## GaMg(11-20) [P-6m2], d_slab = 6.3 Å
vdW-DF2 results
remark: doubtful: it includes the strain energy of another functional's geometry
E_surf: 0.45 J m-2

## pyroxene Ge₂MnNaO₆, N substitutional on O (4-fold site), 4.17% N doping
GGA-PBEsol results
computed ε(lowest unoccupied) − ε(highest occupied): 0.042 eV